DFT results

Calculations on the reaction O-H* + HfCp(NMe2)3 → O-Hf(C5H5)(NMe2)2* + HNMe2 (HfCp(NMe2)3 = (cyclopentadienyl)tris(dimethylamido)hafnium) at a full inhibitor layer of octylphosphonic acid (bound by OctPO3H2 + OH* → PC8H17O3* + H* + H2O; 5.0 per nm²) on amorphous HfO2 surface with an OH density of 6.7 nm⁻² (in-plane cell area 1.19 nm²) with rev-vdW-DF2//r²SCAN+rVV10 (remark: not checked against measurements; a structure isn't fully relaxed; from a constrained structure, not a true saddle; one patch of a glass that a learned potential made; the reference layer relaxed to a lower form) yield a transition-state level, with the zero of energy at the separated reactants of 17.93 eV, an activation energy E_a referenced to the adsorbed state of 18.50 eV and an E_TS(inhibited) − E_TS(uninhibited), each at its best site of 19.34 eV.
Calculations on the reaction Mo(CO)6 → Mo(CO)5* + CO* at a full inhibitor layer of 1,3-dimethylimidazol-2-ylidene (bound by IMe → C5H7N2* + ½ H2; 3.4 per nm²), less one molecule per cell, on clean (100) surface of TiN (A = 1.78 nm², P = 10 Pa) with transition-state theory on r²SCAN+rVV10 (remark: not checked against measurements; from a constrained structure, not a true saddle; with estimated vibrations) yield an Arrhenius E_a of the reaction from the adsorbed state at 250 °C of 0.73 eV, a log10 of the attempt frequency for reaction from the adsorbed state in s⁻¹ at 250 °C of 13.1, a log10 of the rate constant from the adsorbed state in s⁻¹ at 250 °C of 6.0, a log k_b (base 10, backward reaction, s⁻¹) at 250 °C of 8.0 and a log10 of the site-normalized forward reaction rate in s⁻¹ at 250 °C, treating the reaction as irreversible of 1.7.
With transition-state theory on ωB97M-V//r²SCAN+rVV10, we obtain for (1-ethyl-1,4-cyclohexadiene)(ethylbenzene)ruthenium adsorbed on α-cristobalite SiO2(101) (Si-H coverage 4.9 nm⁻²) (A = 1.63 nm², P = 10 Pa) (remark: not checked against measurements) a common logarithm of the fraction of sites occupied by the intact molecule at equilibrium at 250 °C, disregarding reactions of -7.4.
Calculations on the reaction Al(iBu)3 → Al(iBu)2* + iBu* (Al(iBu)3 = triisobutylaluminium) at a full inhibitor layer of aniline (bound by aniline → C6H6N* + ½ H2; 2.6 per nm²), less one molecule per cell, on bare Mo(110) (1.54 nm² cell) with r²SCAN+rVV10 (remark: not checked against measurements) yield a transition-state level, with the zero of energy at the separated reactants of -1.47 eV, an activation energy E_a referenced to the adsorbed state of 0.43 eV, an E_TS(inhibited) − E_TS(uninhibited), each at its best site of 1.46 eV and an E(adsorbed products) − E(separated reactants) of -1.95 eV.
Calculations on the reaction C5H9O2* + H2O → tBuCOOH + OH* at a full inhibitor layer of pivalic acid (bound by tBuCOOH → C5H9O2* + ½ H2; 3.8 per nm²) on bare Ru(0001) slab (A = 1.57 nm², P = 10 Pa) with transition-state theory on r²SCAN+rVV10 (remark: this method missed its lab check on layers' densities and losses; the loss may only thin the layer; with estimated vibrations) yield a log₁₀ of the net reaction rate per surface site (s⁻¹) at 150 °C, side reactions ignored of -5.7, a log₁₀ of the net reaction rate per surface site (s⁻¹) at 250 °C, side reactions ignored of -3.0, a log₁₀ of the net reaction rate per surface site (s⁻¹) at 350 °C, side reactions ignored of -1.4 and a log₁₀ of the net reaction rate per surface site (s⁻¹) at 450 °C, side reactions ignored of -0.3.
With transition-state theory on optB88-vdW//r²SCAN+rVV10, we obtain for the reaction Ru(EtCp)2 → Ru(EtCp)* + EtCp* (Ru(EtCp)2 = bis(ethylcyclopentadienyl)ruthenium) on bare Cu(100) (1.01 nm² cell, gas at 10 Pa) (remark: r2SCAN+rVV10 missed its lab check on sticking probabilities; crowded by its periodic images; with estimated vibrations) a log₁₀ of the net reaction rate per surface site (s⁻¹) at 150 °C, side reactions ignored of -10.4, a log₁₀ of the net reaction rate per surface site (s⁻¹) at 250 °C, side reactions ignored of -8.6, a log₁₀ of the net reaction rate per surface site (s⁻¹) at 350 °C, side reactions ignored of -7.3 and a log₁₀ of the net reaction rate per surface site (s⁻¹) at 450 °C, side reactions ignored of -6.3.
With transition-state theory on ωB97M-V//r²SCAN+rVV10, we obtain for the reaction Ru(tmm)(CO)3 → Ru(tmm)(CO)2* + CO (Ru(tmm)(CO)3 = tricarbonyl(trimethylenemethane)ruthenium) at a full inhibitor layer of (dimethylamino)trimethylsilane (bound by SiMe3(NMe2) + H* → SiC3H9* + C2H7N; 2.8 per nm²), less one molecule per cell, on hydroxylated wurtzite ZnO(0001) (5.6 bridging OH/nm²) (A = 1.44 nm², P = 10 Pa) (remark: not checked against measurements; from a constrained structure, not a true saddle; the polar slab has an unscreened field; with estimated vibrations) a log10 of the rate constant from the adsorbed state in s⁻¹ at 250 °C of -4.5.
With transition-state theory on rev-vdW-DF2//r²SCAN+rVV10, we obtain for the reaction Ru(EtCp)2 → C14H17Ru* + H* (by C-H scission; Ru(EtCp)2 = bis(ethylcyclopentadienyl)ruthenium) at a full inhibitor layer of aniline (bound by aniline → C6H6N* + ½ H2; 2.7 per nm²), less one molecule per cell, on bare W(110) slab (A = 1.48 nm², P = 10 Pa) (remark: not checked against measurements; a higher saddle may lie on the way; a spectator ligand has slipped on or left its metal; an unconfirmed saddle; with estimated vibrations) an Arrhenius E_a of the reaction from the adsorbed state at 250 °C of 0.40 eV, a log10 of the rate constant from the adsorbed state in s⁻¹ at 250 °C of 8.7, a log k_b (base 10, backward reaction, s⁻¹) at 250 °C of 5.3 and a decadic logarithm of the reaction probability per incident molecule at 250 °C of -1.6.